ordered WSe1.5Te0.5, atomically thin sheet, +0.75% in-plane uniaxial strain perpendicular to the shortest lattice vector / MACE-MPA-0 (machine-learned potential) / total energy per atom referenced to zero strain: 0.562 meV/atom / uniaxial stress (tension positive): 0.726 N/m
YNbPtZn intermetallic (space group Pm), under biaxial strain of -1% in the (001) plane / CHGNet 0.3.0 (machine-learned potential) (remark: doubtful: it relaxed to a cell whose proportions differ from the given one's by over 8%) / total energy per atom referenced to zero strain: 1.358 meV/atom / average in-plane normal stress (+ tensile, − compressive): -1.204 GPa
sinoite (disilicon dinitride oxide), under biaxial strain of -2% in the (010) plane / r2SCAN / total energy per atom referenced to zero strain: 10.43 meV/atom / average in-plane normal stress (+ tensile, − compressive): -7.037 GPa
β-quartz silicon(IV) oxide, under biaxial strain of +1% in the (10-10) plane / r2SCAN / total energy per atom referenced to zero strain: 1.740 meV/atom / average in-plane normal stress (+ tensile, − compressive): 2.227 GPa
Ba4O12PbSnZr2 (space group I4/mmm), under +3.38% shear between [110] and [001] / PBEsol / total energy per atom referenced to zero strain: 4.168 meV/atom / shearing stress (τ): 2.690 GPa
ordered Mg0.5Zn0.5O (space group R-3m), under biaxial strain of +0.8% in the (0001) plane / PBEsol / total energy per atom referenced to zero strain: 1.200 meV/atom / average in-plane normal stress (+ tensile, − compressive): 2.800 GPa
Ga2AlN3 (gallium aluminum nitride) (space group Cm), under biaxial strain of +1.5% in the (001) plane / MACE-MPA-0 (machine-learned potential) / total energy per atom referenced to zero strain: 5.047 meV/atom / average in-plane normal stress (+ tensile, − compressive): 4.690 GPa
Sb2Se5Sn2 (space group Cm), -3% strain applied along the [100] axis / LDA / total energy per atom referenced to zero strain: 4.722 meV/atom / axial stress under uniaxial loading (tensile positive): -1.888 GPa
ordered PbTe0.5S0.5 (space group R-3m), +3% biaxial strain in (0001), no Poisson relaxation / PBE / total energy per atom referenced to zero strain: 16.40 meV/atom / average in-plane normal stress (+ tensile, − compressive): 2.681 GPa
GaAlPAs (space group R3m), -0.5% biaxial strain in the (11-20) plane / GFN1-xTB (tight binding) / total energy per atom referenced to zero strain: 0.448 meV/atom / average in-plane normal stress (+ tensile, − compressive): -0.658 GPa
PbO (space group Pmn21), +1.6% biaxial strain in the (010) plane, other dimensions held / LDA (remark: doubtful) / total energy per atom referenced to zero strain: 5.163 meV/atom / average in-plane normal stress (+ tensile, − compressive): 2.792 GPa
NaInS2 (sodium indium sulfide) (space group R-3m), +2.4% biaxial strain in (0001), no Poisson relaxation / LDA / total energy per atom referenced to zero strain: 10.82 meV/atom / average in-plane normal stress (+ tensile, − compressive): 3.393 GPa
ordered In0.4Ga0.6As (space group R3m), under biaxial strain of -1% in the (0001) plane / PBE / total energy per atom referenced to zero strain: 2.092 meV/atom / average in-plane normal stress (+ tensile, − compressive): -1.233 GPa
WCoGe (tungsten cobalt germanide) (space group P-62m), under biaxial strain of -2% in the (10-10) plane / PET-OMat-S (machine-learned potential) / total energy per atom referenced to zero strain: 12.68 meV/atom / average in-plane normal stress (+ tensile, − compressive): -7.461 GPa
zirconium chloride (space group P2/c), under biaxial strain of +0.75% in the (010) plane / PBE+D3(BJ) / total energy per atom referenced to zero strain: 0.098 meV/atom / average in-plane normal stress (+ tensile, − compressive): 0.194 GPa
SbScSeTe2, atomically thin sheet, under an in-plane biaxial strain of +1.2% / PET-OMAD-S (machine-learned potential) / total energy per atom referenced to zero strain: 1.797 meV/atom / mean in-plane 2D stress (positive = tensile): 0.827 N/m